compound, case, method, remark, result
a free-standing (010) film of 6 cation layers cut from brookite (Pbca) TiO2, "indexed on a 9.2 × 5.4 × 5.1 Å cell, with 2 H2O taken up on each face per 47 Å² cell", r2SCAN+rVV10, the same calculation in HSE06 missed its lab check; sensitive to the arrangement of H; the k-mesh can miss a band edge, "ionisation energy (from the bulk band edge, mean of both faces) 7.11 eV"
"unsupported (0001) film of hexagonal (P-3m1) La2O3, 4 cation layers thick", "p(2×2), 2 peroxide-forming O adatoms on each face per 53 Å² cell, hkl on a = 3.9, b = 3.9, c = 6.1 Å", one-shot HSE06 on r2SCAN+rVV10 orbitals and geometries, not checked against measurements; the k-mesh can miss a band edge, ionisation energy (mean of both faces) 6.21 eV; electron affinity (mean of both faces) 0.93 eV; calculated band gap (counting any surface states) 5.28 eV
"freestanding (101)-oriented ZrO2 thin film 8 cation layers thick, cut from the ferroelectric orthorhombic Pca2_1 phase", "polar axis ∥ c, 1×2 cell (74 Å²), F⁻ added on the (+) face and O→F substitution on the (−) face, 3 each per cell", one-shot HSE06 on r2SCAN+rVV10 orbitals and geometries, not checked against measurements; the k-mesh can miss a band edge, ionisation energy (polarization's negative face) 7.90 eV; electron affinity (polarization's positive face) 3.05 eV; electron affinity (polarization's negative face) 2.91 eV
"freestanding (001)-oriented HfO2 thin film 6 cation layers thick, cut from the ferroelectric orthorhombic Pca2_1 phase", "polar axis: c, cell area: 26 Å², HF uptake: 1 per face per cell, face labels: as-cut polarization", one-shot HSE06 on r2SCAN+rVV10 orbitals and geometries, "not checked against measurements; the film left that phase as it relaxed, and what it became depends on the search; sensitive to the arrangement of H; the k-mesh can miss a band edge", ionisation energy (polarization's negative face) 8.52 eV; electron affinity (polarization's negative face) 2.61 eV
freestanding (-111)-oriented monoclinic Hf0.5Zr0.5O2 (P21/c) thin film with a thickness of 6 cation layers, "Hf and Zr in alternate planes, bare, doped with 1 Y for Hf and 1 interstitial H per 44 Å² cell, dopants in the outermost cation layer", r2SCAN+rVV10, not checked against measurements; the k-mesh can miss a band edge, ionisation energy (face near the dopants) 5.89 eV; ionisation energy (far face) 6.83 eV; electron affinity (face near the dopants) 1.95 eV; electron affinity (far face) 2.89 eV; calculated band gap (counting any surface states) 3.94 eV
a free-standing (100) film of 6 cation layers cut from polar orthorhombic (Pca21) ZrO2, "polar axis c, 1×2 cell, bare, doped with 1 Y for Zr and 1 interstitial H per 51 Å² cell, dopants in the middle layers", one-shot HSE06 on r2SCAN+rVV10 orbitals and geometries, not checked against measurements; the doped film is only metastable; the k-mesh can miss a band edge, ionisation energy (face with the higher vacuum level) 8.35 eV; ionisation energy (face with the lower vacuum level) 7.99 eV; electron affinity (face with the higher vacuum level) 3.47 eV; electron affinity (face with the lower vacuum level) 3.11 eV; calculated band gap (counting any surface states) 4.88 eV
freestanding (001)-oriented tetragonal Hf0.5Zr0.5O2 (P42/nmc) thin film with a thickness of 8 cation layers, "top and bottom each with 2 replacement(s) of one O by 2 F per 26 Å² cell, alternating atomic layers of Hf and Zr, (hkl) in the 3.6 × 3.6 × 5.2 Å setting", r2SCAN+rVV10, not checked against measurements; it may have no barrier to the lower form; only metastable; the k-mesh can miss a band edge, ionisation energy (face with the higher vacuum level) 8.42 eV; ionisation energy (face with the lower vacuum level) 8.38 eV; electron affinity (face with the higher vacuum level) 3.97 eV; electron affinity (face with the lower vacuum level) 3.93 eV
a free-standing (101) film of 6 cation layers cut from tetragonal (P42/nmc) Hf0.5Zr0.5O2, "indexed on a 3.6 × 3.6 × 5.2 Å cell, Hf and Zr in alternate planes, 1×2 cell, bare, doped with 1 Si for Hf per 90 Å² cell, dopants in the middle layers", r2SCAN+rVV10, not checked against measurements; the k-mesh can miss a band edge, ionisation energy (face with the higher vacuum level before doping) 7.23 eV; ionisation energy (face with the lower vacuum level before doping) 7.22 eV; electron affinity (face with the higher vacuum level before doping) 2.77 eV; electron affinity (face with the lower vacuum level before doping) 2.76 eV; calculated band gap (counting any surface states) 4.46 eV
"freestanding (111)-oriented HfO2 thin film 6 cation layers thick, cut from the ferroelectric orthorhombic Pca2_1 phase", "P ∥ c, 1×2 lateral cell, 2 OH⁻ on the positive end and 2 H⁺ on the negative end, 1 Hf replaced by Si per 90 Å² cell, dopants in the central layers", one-shot HSE06 on r2SCAN+rVV10 orbitals and geometries, not checked against measurements; sensitive to the arrangement of H; the k-mesh can miss a band edge, ionisation energy (polarization's positive face) 7.25 eV; ionisation energy (polarization's negative face) 6.98 eV; electron affinity (polarization's positive face) 1.48 eV; electron affinity (polarization's negative face) 1.22 eV; calculated band gap (counting any surface states) 5.76 eV
6-cation-layer free-standing (10-10) slab of hexagonal wurtzite GaN (P63mc), "2×1, bare, 1 Al for Ga per cell (33 Å²), dopants in the topmost cation layer", r2SCAN+rVV10, not checked against measurements; the k-mesh can miss a band edge, ionisation energy (face near the dopants) 5.84 eV; ionisation energy (far face) 5.93 eV; electron affinity (face near the dopants) 3.82 eV; electron affinity (far face) 3.92 eV; calculated band gap (counting any surface states) 2.01 eV
"a free-standing (0001) film of 7 cation layers cut from α (corundum, R-3c) Al2O3", "indexed on a 4.8 × 4.8 × 13.0 Å cell, 2×2 cell, bare, doped with 1 In for Al per 78 Å² cell, dopants in the second cation layer", one-shot HSE06 on r2SCAN+rVV10 orbitals and geometries, not checked against measurements; the k-mesh can miss a band edge, ionisation energy (face near the dopants) 7.25 eV; ionisation energy (far face) 7.37 eV; electron affinity (face near the dopants) 1.30 eV; electron affinity (far face) 1.42 eV; calculated band gap (counting any surface states) 5.96 eV
10-cation-layer free-standing (11-20) slab of hexagonal wurtzite ZnO (P63mc), 1 O replaced by 2 Cl apiece on each surface per 29 Å² cell, one-shot HSE06 on r2SCAN+rVV10 orbitals and geometries, not checked against measurements; the k-mesh can miss a band edge, ionisation energy (mean of both faces) 7.55 eV; electron affinity (mean of both faces) 4.71 eV; calculated band gap (counting any surface states) 2.84 eV